Calculated properties

rVV10 predicts that SiH4 (space group I-43m, cubic) ((111) plane strained biaxially by -1.6%) (remark: doubtful) has a harmonic mean of the directional hole effective masses of 1.207 m0.
rVV10 predicts that C4H12F4O2S2Sn2 (space group P-1, triclinic) (P = 1.5 GPa) has a lowest zone-center optical phonon frequency (negative if imaginary) of 59.93 1/cm.